mBEEF predicts that neutral interstitial selenium (Se_{i}) in BiSeO3Cl [P2_12_12_1] (24-atom cell) has a calculated maximum gap around the Fermi energy of 2.818 eV and a calculated occupied-unoccupied gap of 2.818 eV.
DFT-LDA predicts that Au substituting for Rh in Zr6RhSn [Pm-3] (1 in 4) has an electronic density of states near the Fermi level (within about 0.4 eV) of 1.083 states/eV per atom.
DFT (PBEsol) gives Zn3Hg2Se4Te(010) surface [Imm2] (6.3 Å film) an E_vac − E_VBM of 4.84 eV.
r2SCAN+D3(BJ) gives 1T-VSe2 [P-3m1] an electronic density of states near the Fermi level (within about 0.4 eV) of 0.583 states/eV per atom, a spin polarisation in the vicinity of the Fermi level of 78.43 % and a largest local magnetic moment (spin contribution) of 1.313 μ_B.
PBEsol+DMFT predicts that Rh6Mg2C(111) surface [Fm-3m] (4.5 Å film) has a largest paramagnetic-state d-shell local moment at long times of 0.180 μ_B, a largest instantaneous d-shell moment m_inst of 1.227 μ_B and a mass enhancement m*/m of 1.302.
SOGGA predicts that Zn substituting for Au (14-fold site) in Mg4Au3As [R-3m] (1 in 12) has an electronic density of states near the Fermi level (within about 0.4 eV) of 0.279 states/eV per atom.
HSE06 hybrid DFT gives Fr2RbScF6 [Fm-3m] a calculated maximum gap around the Fermi energy of 8.389 eV and a calculated occupied-unoccupied gap of 8.389 eV.
PET-OMAD-S (machine-learned potential) gives Pt3Hf2(001) surface [I4/mmm] (7.3 Å film) a surface formation energy of 1.97 J/m².
r2SCAN+SOC predicts that gallium substituting for antimony (GaSb) in Pd2ZrSb [P6_3/mmc] (1 in 8) has an electronic density of states near the Fermi level (within about 0.4 eV) of 0.508 states/eV per atom.
EAM (force field) predicts that PtMoTiTa [I4/mmm] has a Hill-averaged shear modulus GH of 61.03 GPa, a polycrystalline Young's modulus (Hill) of 165.4 GPa, a max. Γ phonon freq. (computed cell) of 256.9 cm-1, a ΔE_mix vs. P4/mmm Ti2MoPt and P4/mmm Ta2MoPt of 21.30 meV/atom, a Poisson's ratio (Voigt–Reuss–Hill average) of 0.355 and a longitudinal wave velocity of the polycrystalline aggregate of 4.591 km/s.
DFT (PBEsol) predicts that ruthenium substituting for iron (RuFe) in Co5Fe4 [I4/mmm] (1 in 12) has a ΔE_sub of 0.97 eV.
r2SCAN+SOC predicts that Mo2W3Nb(101) surface [P4/mmm] (12.0 Å film) has an electronic density of states near the Fermi level (within about 0.2 eV) of 0.601 states/eV per atom.
DFT (PBEsol) predicts that PbSn3Pt12 [Im-3m] has an atomic volume of 16.3 Å³ per atom.
DFT (PBEsol) gives neutral gallium on the lanthanum site (GaLa) (14-fold site) in SnGa2La5 [I4/mcm] (32-atom cell, from the pure elements) a formation energy of 0.19 eV.
HSE06 hybrid DFT predicts that W3Ta5(110) surface [P4/mmm] (4.6 Å film) has a WF of 4.74 eV.
r2SCAN meta-GGA predicts that PtNi2Ga [I-4m2] has a formation energy per atom of -0.35 eV per atom.
DFT (PBEsol) gives a (100)-oriented film of Zn2Ca2Sr (about 9 Å thick (on the ordered crystal's own axes)) an electronic density of states near the Fermi level (within about 0.2 eV) of 1.000 states/eV per atom.
r2SCAN meta-GGA predicts that AlRh2Nb [P4/mmm] has an electronic density of states near the Fermi level (within about 0.4 eV) of 0.509 states/eV per atom.
DFT (PBEsol) gives PbCdAsP(010) surface [Cc] (12.9 Å film) an EA of 4.67 eV.
MS0 predicts that HgCdMg4Se6 [P1] (remark: doubtful: it includes the strain energy of another functional's geometry) has a formation energy per atom of -1.07 eV per atom.
r2SCAN meta-GGA gives a neutral selenium vacancy defect (VSe) in Y8CSe3S4 [R-3m] (32-atom cell) an electronic density of states near the Fermi level (within about 0.4 eV) of 0.350 states/eV per atom.
r2SCAN meta-GGA predicts that Sn2AuPdLa(100) surface [P4/nmm] (9.2 Å film) has a surface formation energy of 0.96 J/m².
r2SCAN+rVV10 predicts that the (001) surface of NaRhF6 [Fm-3m] (8.3 Å film) (remark: doubtful: it includes the strain energy of another functional's geometry) has a surface formation energy of 0.09 J/m².
PBEsol+DMFT predicts that ordered Hf0.6Ti0.4N(001) surface [I4/mmm] (11.0 Å film) has a largest paramagnetic-state d-shell local moment at long times of 0.190 μ_B, a largest instantaneous d-shell moment m_inst of 1.477 μ_B and a mass enhancement m*/m of 1.197.